Computed values

At the r²SCAN level, monoclinic scandium nickel silicide Sc₃NiSi₃ (space group C2/m, No. 12) (element: Si) shows an average screening-induced shift of the silicon 2p3/2 level of -0.33 eV.